[DD-PBE0] O interstitial in an amorphous In-Zn mixed oxide (In:Zn = 1:3 by moles of metal), site that forms a peroxide in charge state 0, with one O bonded to Zn at 1.95 Å and In at 2.21 Å and the other to Zn at 1.95 and 2.06 Å (remark: a learned potential made the glass; not checked against measurements, and a related check on crystals missed; a single hole may be bound too weakly; one site in one model; includes a lasting rearrangement of the glass): effective correlation energy U = -1.64 eV
[harmonic transition-state theory on optB88-vdW//rev-vdW-DF2] cleavage of Pt(CH₂)(CH₃)* into Pt(CH₃)* and CH₂* on PtSi(011) terminated by Si (axis convention b < a < c) (remark: the same calculation in rev-vdW-DF2 missed its lab check on barriers): log10 of the forward rate constant in s⁻¹ (200 °C) = 8.0, log10 of the forward rate constant in s⁻¹ (300 °C) = 8.8, log10 of the forward rate constant in s⁻¹ (400 °C) = 9.5, log10 of the backward rate constant in s⁻¹ (300 °C, per site at unit coverages) = 9.5
[r²SCAN+rVV10] a 4-layer stack of InSe in AbbA BccB AbbA BccB stacking, sites lettered from the bottom, anions in capitals, doped by two symmetric gates, carriers at 300 K, atoms held fixed, steps are vacuum above minus below, each extrapolated to the plane midway between the outermost atoms (remark: this method missed its lab check): electrostatic potential step with 3×10¹³ electrons per cm² = -6.7 mV
[B2GP-PLYP-D3(BJ)//ωB97X-D3(BJ)] the gas-phase dissociative ionization e⁻ + WOF4(OMe2) → WF4(OMe2)⁺ + O + 2 e⁻ (remark: not checked against measurements): thermochemical threshold energy at 0 K = 14.76 eV
[r2SCAN meta-GGA] phosphorus at the coincidence interface of rhodium (111) with silicon-terminated 3C-SiC(111), area per solute 0.75 nm², supercell with 4:3 surface cells, rotation angle 30°, in-plane strains in SiC of 0.7% and 0.7% (remark: not checked against measurements; an idealized interface, with no sites tried inside the SiC; the conductor would break within itself first; includes a transfer of charge that parted faces wouldn't have): free-surface segregation energy from a substitutional site in bulk Rh (negative if bound) (solute on the SiC fracture surface) = -1.68 eV
[ωB97X-D3(BJ)] transition state for the gas-phase ligand-exchange reaction RuCl₂(CO)₃ + Si₂H₆ → RuHCl(CO)₃ + SiH₃SiH₂Cl, reaction path with spin multiplicity 1: magnitude of the imaginary frequency = 113 cm-1, Ru-Si distance (additional bond between the two reactants) = 2.92 Å, Ru-Si Mayer bond order (additional bond between the two reactants) = 0.18, Cl-Si distance (additional bond between the two reactants) = 2.64 Å, Cl-Si Mayer bond order (additional bond between the two reactants) = 0.33, total Hirshfeld charge on the first reactant's atoms = 0.09 e
[HSE06 on r²SCAN+rVV10 geometries] P21/c ZrO₂ with 3.12% of the cations replaced by Ba, charge-balanced by O vacancies at 1.56% site concentration, polar-phase (001) in-plane lattice, ε∥ = -2%, this phase in its lowest-energy epitaxial orientation, single quasirandom Zr₃₁BaO₆₃ supercell (remark: not checked against measurements): energy relative to the polar Pca21 film = -33.7 meV per formula unit
[RPBE//r²SCAN+rVV10] bare Si(001)-2×1 surface, reaction C2H2(g) → C2H2* (addition to dangling bonds; one C atom bonds to each site) at the two atoms of one dimer (bare Si and bare Si), surface supercell of 2.36 nm² (remark: r2SCAN+rVV10 missed its lab check on barriers; a barrierless path may exist): activation barrier (from the adsorbed state) = 0.00 eV, transition-state energy (relative to the separated reactants) = -0.17 eV, reverse barrier = 2.18 eV
[r2SCAN meta-GGA] coincidence interface of Ru(0001) with Ti-terminated TiN(111), domain-matched at 16:13 surface unit cells, 13.9° twist, TiN carrying strains of 0.3% and 0.3% (remark: not checked against measurements; an idealized interface): work of cleaving inside the Ru, leaving its interfacial layer attached = 4.95 J/m²
[r²SCAN+rVV10] Ru(0001) surface with a 1/4 ML p(2×2) oxygen adlayer in hcp hollow sites, N atom (in C6H18N3Sn; bonded to 2 C and Sn, and to Ru of the surface) of reacted Sn(NMe2)4 (split into C6H18N3Sn (on Ru) and C2H6N (on Ru)), surface concentration Γ = 0.99 nm⁻² (remark: other products may be lower): bond length N-C = 1.47 Å, bond length N-Sn = 2.24 Å, bond length N-Ru (to the surface) = 2.26 Å, height above the adsorbate-free surface's top heavy atom = 1.1 Å
[RPBE//rev-vdW-DF2] dissociation of adsorbed RhO into adsorbed Rh and O on Rh(111): activation barrier from the adsorbed reactant = 0.13 eV
[PBEsol on r²SCAN geometries] Li interstitial in a-WN, seeded in the largest open-volume sites and relaxed, site-averaged (remark: not checked against measurements; a learned potential made the glass): solution energy (against bulk Li) = -1.25 eV
[RPBE] Co replacing Cu at the (211) twin in θ CuAl₂, Γ = 1/0.74 atoms/nm² (remark: not checked against measurements): Rice-Wang change in the work of separation per solute atom (negative if embrittling) (solute at its most stable site on either fracture surface) = 0.04 eV
[r2SCAN meta-GGA] amorphous GaZnO_x (Ga/Zn = 1/1), O atom (bonded to 1 Ga and 3 Zn; 3.34 Å from the defect) at interstitial H (charge -1; as H on metal; nearest metals Zn at 1.7 Å, Zn at 1.9 Å, Ga at 2.4 Å, Ga at 3.2 Å and Zn at 3.3 Å) (remark: not checked against measurements; a learned potential made the glass; usually not the lowest form at this charge; without the cell's charged background, about 0.2 eV higher per unit of positive charge; with the core hole its sign may differ): initial-state O 1s binding-energy shift (relative to its element's mean in the defect-free film) = 0.37 eV, initial-state O 1s binding-energy shift (relative to the same atom without the defect) = 0.02 eV
[HSE06 hybrid DFT] tetragonal polymorph of HfO₂ (P42/nmc) with 6.25% of its cations replaced by Sr, one cation plane normal to the polar phase's b axis being filled before the adjacent one is started, and 3.12% of its O sites left vacant to balance the charge, supercell of Hf₃₀Sr₂O₆₂, σij = 0 for all components (remark: not checked against measurements; the tetragonal cell is distorted, and is tetragonal only on average): mean optical permittivity = 4.35
[HSE06 + Boltzmann transport with a constant mean free path] Li₂CdGe in Fm3̄m, no. 225, structure optimized with r2SCAN (remark: not checked against measurements; the lattice has imaginary phonons at 295 K in one or more functionals): transverse orbital magnetoresistance Δρ/ρ (averaged over three axes, with field times mean free path at 100 T nm) = 1.7 %, transverse orbital magnetoresistance Δρ/ρ (averaged over three axes, with field times mean free path at 1000 T nm) = 37 %, longitudinal orbital magnetoresistance Δρ/ρ (averaged over three axes, with field times mean free path at 100 T nm) = 1.3 %, longitudinal orbital magnetoresistance Δρ/ρ (averaged over three axes, with field times mean free path at 1000 T nm) = 15 %
[transition-state theory on HSE06-D3(BJ)//r²SCAN+rVV10 with a CCSD(T) cluster correction] (0001)-oriented β-Si₃N₄ covered by OH and NH species at respective areal densities of 6.0 and 6.0 per nm², etch step (*N)2(*NH)SiF + HF(g) + HF(g) → (*N)(*NH)SiF2 + *NH + HF(g) (HF breaking the Si-N back bond (to *N), with a second HF as the proton's relay), in-plane cell area of 1.50 nm² (remark: r2SCAN+rVV10 missed its lab check on barriers; the surface is metastable, as it has a lower form): log10 of the rate constant of crossing the barrier in s⁻¹ (from the adsorbed state, 25 °C) = -9.0, log10 of the rate constant of crossing the barrier in s⁻¹ (from the adsorbed state, 250 °C) = 0.0, log10 of the rate constant of crossing the barrier in s⁻¹ (from the adsorbed state, 600 °C) = 4.7
[CCSD(T)//ωB97X-D3(BJ)] CFClBr⁻ + Cl dissociation channel of electron attachment to an isolated CFCl₂Br molecule (remark: not checked against measurements): thermochemical threshold energy at 0 K = 0.94 eV
[B3LYP-D4/C-PCM] the aqueous cleavage of the Ti-O bond of Ti(OH)2F-OTi(OH)3 (a cluster model of TiO2) by H3PO4, 3 further explicit waters, etchant at 1 mol/L, a path on which the metal first binds the new group (remark: this method missed its lab check; rough, as its top isn't a saddle; the metal has fewer neighbors than in many solids, so may react far more easily than its film; the metal may hold too few waters; ωB97M-V's barriers on metals are below measured ones; forms with a further bridge, which can be much lower, were left out): Gibbs energy rise at 25 °C (between the two points that set ωB97M-V's barrier) = 35.6 kJ/mol
[HSE06 hybrid DFT] a Si dangling bond (backed by three O) with added Cl near the interface of SiO2 on the polar faces of 4H-SiC, 4.6 Å into the amorphous SiO2 from interface 1, the Si face, (0001), of 4H-SiC against SiO2 (remark: one site in one model; the site was built around H, so may be tight; a lower structure may be missing; not checked against measurements): passivation reaction energy (negative if exothermic) exchanging atoms with Cl2 molecules (Fermi level at mid-gap of 4H-SiC) = -2.84 eV, passivation reaction energy (negative if exothermic) from HCl, releasing 1/2 H2 (Fermi level at mid-gap of 4H-SiC) = -1.86 eV
[HSE06 at r²SCAN's lattice] m-hafnium(IV) oxide, Sr-on-Hf substitution paired with a C-on-O substitution, charge state +2, 3-fold coordinated O site, C1 symmetry: mean distance from C to 2 O neighbours (for the defect's C) = 1.312 Å
[r²SCAN+rVV10] t-Hf₀.₅Zr₀.₅O₂ (110) slab in vacuum (P42/nmc, 6 cation layers), indices for lattice parameters 3.6, 3.6 and 5.2 Å, cation planes alternately Hf and Zr, ε_biaxial = -3%, pristine surfaces (remark: the same calculation in HSE06 missed its lab check; it may have no barrier to the lower form; only metastable; the k-mesh can miss a band edge): ionisation energy (from the bulk band edge, mean of both faces) = 8.29 eV
[HSE06 at r²SCAN's lattice] low quartz (silicon(IV) oxide), S-on-O substitution paired with a N-on-O substitution, charge +1, C1 symmetry, local vibrational mode: the only one, in a phonon gap (remark: its lab check passed, but had no case like this): harmonic wavenumber = 955 cm-1
[HSE06 on r²SCAN geometries] glassy InGaZnO₄, O atom (bonded to 1 In, 1 Ga and 1 Zn; 2.89 Å from the defect) at interstitial H (charge +1; as a hydroxyl; nearest metals Ga at 2.3 Å, Ga at 2.4 Å, Zn at 2.6 Å, Zn at 2.6 Å and Ga at 2.9 Å) (remark: such values missed their lab check; a learned potential made the glass): quadrupole coupling C_Q of ¹⁷O = 4.93 MHz
[rev-vdW-DF2] Langmuir–Hinshelwood step H₂O* + O* → 2 OH* on the Si termination of Mo₅Si₃(110): O-H distance in the transition state (breaking bond) = 1.22 Å, H-O distance in the transition state (forming bond) = 1.26 Å, magnitude of the transition state's imaginary frequency (rigid slab) = 919 cm-1, net Bader charge on the adsorbate in the transition state = -1.49 e, zero-point correction to the forward barrier = -0.10 eV
[CCSD(T)//PBE0-D3(BJ)] the gas-phase reaction SnBr4 + H2S → SnBr3(SH) + HBr (remark: not checked against measurements; the barrier from the reactants' complex may be much higher): activation enthalpy at 298 K (one step, from separated reactants) = 90.8 kJ/mol
[ωB97X-D3(BJ)] gaseous B(allyl)Me2⁺, doublet, cation of: (allyl)dimethylborane: zero-point energy = 3.989 eV
[TASK] Si vacancy near the interface of SiO2 on Si(001) under 1.5% biaxial tension, depth 7.6 Å in Si (interface 1), site coordinated by 4 Si (remark: one site in one model; one charge is only metastable; the defect moves or rebonds away from this site; the same calculation in HSE06 missed its lab check): transition level above valence band of Si (-1/-2) = 0.76 eV
[GGA-PBEsol] interstitial F at the Σ3 (112)[1-10] symmetric tilt grain boundary in fluorite CoSi2, solute concentration per unit boundary area: 0.96 nm⁻² (remark: not checked against measurements): segregation energy from the same sort of site in bulk CoSi2 (negative if bound) (most stable site) = -2.67 eV
[r2SCAN meta-GGA] Al₃Sc (scandium trialuminide) in Pm3̄m, no. 221, Hf substituting for Al at the (111) superlattice intrinsic stacking fault (SISF), R = 1/3[1̄1̄2]: magnetic moment of Hf (on the site nearest the fault plane) = 0.38 μB
[RPBE//rev-vdW-DF2] the reaction Nb(cyclo[CCHCHCHCH])* → Nb* + cyclo[CCHCHCHCH]* on Si-terminated NbSi2(10-12) (remark: this method puts whole depositions too far uphill; the surface itself rearranges): reaction energy (each species adsorbed separately) = 1.72 eV
[transition-state theory on optB88-vdW//r²SCAN+rVV10] bare Mo(110) surface, bis(ethylcyclopentadienyl)ruthenium adsorbed on a full inhibitor layer of butanethiol (bound by BuSH → C4H9S* + ½ H2; 5.9 per nm²), less one molecule per cell,, supercell area of 1.54 nm² (remark: not checked against measurements; with estimated vibrations): Arrhenius activation energy of molecular desorption (250 °C) = 0.76 eV, log10 of the rate constant of molecular desorption in s⁻¹ (150 °C) = 9.2, log10 of the rate constant of molecular desorption in s⁻¹ (250 °C) = 10.9, log10 of the rate constant of molecular desorption in s⁻¹ (350 °C) = 12.1